Within PBEsol+DMFT, AuNiS₂ (R-3m) is found to have a largest long-lived d-shell local moment in the paramagnetic state of 0.279 μ_B, a largest instantaneous d-shell moment m_inst of 1.134 μ_B and a quasiparticle mass enhancement 1/Z of 1.357.

Within PBEsol+DMFT, Al₃La₄Ni (Pmm2) is found to have a largest long-lived d-shell local moment in the paramagnetic state of 0.069 μ_B, a largest instantaneous d-shell moment m_inst of 1.006 μ_B and a quasiparticle mass enhancement 1/Z of 1.039.

Nb₂S₅ (C2/m) was studied in PBEsol+DMFT, where its largest long-lived d-shell local moment in the paramagnetic state equals 0.073 μ_B, its largest instantaneous d-shell moment m_inst equals 1.646 μ_B and its quasiparticle mass enhancement 1/Z equals 1.032.

Within PBEsol+DMFT, AlB2-type B₂Cr (+2.25% [1-100]/[11-20] shear strain) is found to have a largest long-lived d-shell local moment in the paramagnetic state of 1.045 μ_B, a largest instantaneous d-shell moment m_inst of 2.144 μ_B and a quasiparticle mass enhancement 1/Z of 2.559.